DFT results

MgNi2O3 (P-3m1, no. 164), -1% (0001) biaxial strain / DFT-PBEsol / relative change in the (0001) interplanar spacing: 0.960 %
BaSr2Ti3O9 (P-3m1, no. 164), +2.25% (0001) biaxial strain / DFT-PBEsol / relative change in the (0001) interplanar spacing: -1.308 %
SnGe3Br8 (P-6m2, no. 187), -3% (0001) biaxial strain / rev-vdW-DF2 / relative change in the (0001) interplanar spacing: 0.648 %
Sn3Si5 (R3m), +2% biaxial strain in the (0001) plane / DFT-PBE / relative change in the (0001) interplanar spacing: -0.814 %